Simulation summary

Within r2SCAN0, monoclinic Ca2LaInS4 [P2/m] ((001)-plane biaxial strain: -2.4%) is found to have a calculated smallest valence-to-conduction band gap at the same k-point of 1.795 eV.